First-principles data

According to PBEsol, Si: the Si(001) surface with 1 P and 1 H added, structure 77c545 has an energy from the start of 0.51 eV.